First-principles data

Within r2SCAN meta-GGA, Mo2NiB2 (Immm) (partner: sapphire(0001)) is found to have a work of adhesion on sapphire(0001) (r2SCAN) of 2.52 J m⁻² and a wetting ratio Wa/Wc on α-Al₂O₃(0001) from the r2SCAN meta-GGA of 0.33.